CuGa<sub>x</sub>B<sub>1−x</sub>Se<sub>2</sub> (x = 0.625) in I-42d, No. 122, randomly mixed alloy; DFT-HSE06; theoretical energy band gap 1.8 eV
β-Si<sub>3</sub>N<sub>4</sub>, magnesium replacing silicon adjacent to germanium replacing silicon; DFT-HSE06 (remark: Ge_Si–Mg_Si(-2) is lower with its parts further apart; Ge_Si–Mg_Si(-4) has rearranged away from the named sites; some electrons of Ge_Si–Mg_Si(-4) may be the host's own; Ge_Si–Mg_Si(-4) may not be converged); transition level ε(2-/4-) measured from the VBM 5.36 eV; transition level ε(2-/4-) measured down from the CBM 0.42 eV
fenaksite (KNaFeSi<sub>4</sub>O<sub>10</sub>), (01-1) surface, top layer O, then Fe; r²SCAN+U; unoccupied surface-state depth (E<sub>c</sub> − E<sub>ss</sub>) 0.45 eV; isotropic surface stress f (tensile positive) 0.6 N/m
Cu3VTe3Se in R3m, (0001) surface, ending in 3 Cu over Se, from the bulk band edges; DFT-HSE06; electron affinity (EA) 5.0 eV
Pr<sub>2</sub>MoB<sub>2</sub>O<sub>9</sub> in P-1, No. 2, magnesium replacing praseodymium, on the 2i (0.13, 0.42, 0.31) site; r²SCAN with HSE06 band edges (remark: 4f levels left out); transition level ε(0/-) measured from the VBM 0.95 eV; transition level ε(0/-) measured down from the CBM 3.78 eV
X2-Lu<sub>2</sub>SiO<sub>5</sub> in C2/c, No. 15, (001) surface, top layer Lu, then O and O, from the bulk band edges; DFT-r2SCAN; electron affinity (EA) 0.9 eV
La<sub>5</sub>Ti<sub>4</sub>O<sub>15</sub> in P-3c1, No. 165, (10-10) surface, top layer a half-occupied layer of O, then La<sub>2</sub>TiO<sub>2</sub>; DFT-r2SCAN; vertical relaxation of surface oxygen (negative towards the centre of the slab) 0.33 Å
CaSO<sub>4</sub>·2H<sub>2</sub>O in C2/c, No. 15; r²SCAN+rVV10; exfoliation energy 25.9 meV/Å^2; energy cost per atom of exfoliating a layer 34 meV/atom; exfoliation energy without layer relaxation 50.3 meV/Å^2; E<sub>exf</sub> (lower-energy stacking) 38.7 meV/Å^2; monolayer ionization energy 7.05 eV
YMgNi<sub>4</sub> in F-43m, No. 216, (100) surface, top layer Mg, then 2 Ni; DFT-r2SCAN; WF 3.8 eV
RbSb<sub>2</sub> in C2/m, No. 12, (20-1) surface, top layer Rb, then Sb; r²SCAN+rVV10; vertical relaxation of surface rubidium (negative towards the centre of the slab) -0.37 Å
Al<sub>2</sub>GeSe in I-42d, No. 122, germanium antisite on the selenium site; DFT-HSE06; transition level ε(0/-) measured from the VBM 0.67 eV; transition level ε(0/-) measured down from the CBM 1.14 eV; transition level ε(-/2-) measured from the VBM 1.04 eV; transition level ε(-/2-) measured down from the CBM 0.77 eV
(Ti<sub>x</sub>V<sub>1−x</sub>)<sub>2</sub>GaC (x = 0.25) in P6<sub>3</sub>/mmc, No. 194, randomly mixed alloy; DFT-r2SCAN; alloy formation energy relative to the end members -0.5 meV/atom; interaction parameter of mixing Ω<sub>mix</sub> -0.005 eV per shared site; ρ 6.22 g/cm3; volume expansion relative to Vegard's rule -0.4 %